Calculated properties

Calculations on Nb-site Sb (Sb_Nb) (site 1 of 2) in Nb3CN2 (space group R32) (substitution level 1/24) with DFT-HSE06 yield a substitution energy of 6.81 eV. Calculations on Cu-site Mn (Mn_Cu) in Co9AgCu2 (space group C2/m) (substitution level 1/8) with DFT-PBEsol yield a substitution energy of -0.12 eV. With DFT-r2SCAN, we obtain for Si-site Ga (Ga_Si) (site 3 of 5) in Sn6GeSi5 (space group Pm) (substitution level 1/10) a substitution energy of -0.19 eV. Calculations on Te-site Cl (Cl_Te) (site 1 of 6) in MgCd4HgTe6 (space group Cm) (substitution level 1/18) with DFT-PBEsol yield a substitution energy of 0.22 eV. Calculations on Au-site Ni (Ni_Au) in Ti2VAu (space group P4/mmm) (substitution level 1/8) with DFT-r2SCAN yield a substitution energy of 0.57 eV. Calculations on Pt-site Sb (Sb_Pt) (site 2 of 3) in PtS (platinous sulfide) (space group P42/m) (substitution level 1/16) with DFT-HSE06 (remark: doubtful: it includes the strain energy of another functional's geometry) yield a substitution energy of 1.99 eV. Calculations on Mo-site Ni (Ni_Mo) in A15 Mo3Pt (space group Pm-3n) (substitution level 1/24) with DFT-HSE06 yield a substitution energy of 0.25 eV. With r2SCAN+rVV10, we obtain for Zn-site Pt (Pt_Zn) in Cu2ZnGeTe4 (space group I-4) (substitution level 1/4) a substitution energy of 1.09 eV.